hexagonal BaFe2O4 in P6322, No. 182; LAK; calculated offset of the lowest direct bandgap above the fundamental bandgap in the LAK meta-GGA 0.04 eV